arsenopyrite-type RuSbS, [010] axis strained uniaxially by +1.5% / PBEsol / average electron effective mass: 0.67 m0
trigonal CaCd₂P₂ (space group P-3m1), (0001) in-plane biaxial strain of +2% / PBEsol / average electron effective mass: 0.16 m0
rhombohedral LiPF₆ (space group R-3), (0001) in-plane biaxial strain of +1% / PBE / average electron effective mass: 0.84 m0
orthorhombic PbGeSi₄ (space group Imm2) / TASK / average electron effective mass: 0.32 m0
K2SbNbO6 (space group Pm), +3% shear strain between [100] and [010] / r²SCAN+rVV10 / average electron effective mass: 0.27 m0
tetragonal ordered Sn₀.₁Si₀.₉ (space group I-4m2) / PBE / average electron effective mass: 0.30 m0
GaAl2As3 (space group Imm2) / r²SCAN+rVV10 (remark: doubtful) / average electron effective mass: 0.32 m0
monoclinic TiWO₅ (space group Pm), (001) in-plane biaxial strain of -1% / r²SCAN / average electron effective mass: 0.71 m0
trigonal ZrSiO₄ (space group P321), in the unit cell of GeSiO₄ / PBE / average electron effective mass: 0.61 m0
WMoTe4 (space group P-3m1), -1.6% biaxial strain in the (0001) plane / rev-vdW-DF2 / average electron effective mass: 0.45 m0
Na2TiMoO6 (space group Pmm2) / PBE (remark: doubtful) / average electron effective mass: 0.68 m0
trigonal WMoSeTe₂S (space group P3m1), (0001) in-plane biaxial strain of +1% / rev-vdW-DF2 / average electron effective mass: 0.87 m0
orthorhombic SnGeSi₂O₈ (space group Cmm2), (001) in-plane biaxial strain of -1% / r²SCAN / average electron effective mass: 0.34 m0
triclinic CdSnSiGeO₇ (space group P1), [010] axis strained uniaxially by +2.4% / r²SCAN / average electron effective mass: 0.32 m0
trigonal Cs₄RhCuC₄ (space group P-3m1), (11-20) in-plane biaxial strain of +4.5% / PBEsol (remark: doubtful) / average electron effective mass: 0.59 m0
rhombohedral AlInO₃ (space group R-3c), in the unit cell of ScInO₃ / PBEsol / average electron effective mass: 0.16 m0